Within r²SCAN, La2FeCuC in P4/mmm, No. 123 is found to have a log moment slope with log volume of 1.17 and a hydrostatic bulk modulus of 78.1 GPa. Within r²SCAN, Ca2RhIrZn in Imm2, No. 44 is found to have a log moment slope with log volume of 5.31 and a hydrostatic bulk modulus of 81.2 GPa. Within r²SCAN, La4SnSi3 in Cm, No. 8 is found to have a log moment slope with log volume of 2.83 and a hydrostatic bulk modulus of 63.5 GPa. Within r²SCAN, InVSe2 in P-6m2, No. 187 is found to have a log moment slope with log volume of 2.51 and a hydrostatic bulk modulus of 42.5 GPa. Within r²SCAN, MnPd9Al2 in P4/mmm, No. 123 is found to have a log moment slope with log volume of 0.30 and a hydrostatic bulk modulus of 174 GPa. Mn2Al3Si in Fd-3m, No. 227 was studied in r²SCAN, where its log moment slope with log volume equals 1.83 and its hydrostatic bulk modulus equals 107 GPa. Within r²SCAN, MgMn6Sn6 in P6/mmm, No. 191 is found to have a log moment slope with log volume of 0.82 and a hydrostatic bulk modulus of 61.6 GPa. Within r²SCAN, MgV4Ir5 in P4/mmm, No. 123 is found to have a log moment slope with log volume of 3.65 and a hydrostatic bulk modulus of 232 GPa. Within r2SCAN+rVV10, Ba4AsP2 in I-42d is found to have a log moment slope with log volume of 0.53 and a hydrostatic bulk modulus of 36.3 GPa. Within r²SCAN, CoPd2 in I4/mmm is found to have a log moment slope with log volume of -0.01 and a hydrostatic bulk modulus of 174 GPa. Within r²SCAN, MnFeCo2 in Imm2, No. 44 is found to have a log moment slope with log volume of 0.43 and a hydrostatic bulk modulus of 174 GPa. Y2Co3Ga in P63/mmc was studied in r²SCAN, where its log moment slope with log volume equals 1.00 and its hydrostatic bulk modulus equals 99.9 GPa. Within r²SCAN, MnFe in Imma is found to have a log moment slope with log volume of 0.72 and a hydrostatic bulk modulus of 114 GPa. Pd5Pt2 in C2/m was studied in r²SCAN, where its log moment slope with log volume equals 3.77 and its hydrostatic bulk modulus equals 202 GPa. Mn12Fe17 in I-43m, No. 217 was studied in r²SCAN, where its log moment slope with log volume equals 1.03 and its hydrostatic bulk modulus equals 114 GPa. Within r²SCAN, Co5GaB2 in Immm, No. 71 is found to have a log moment slope with log volume of 1.16 and a hydrostatic bulk modulus of 205 GPa.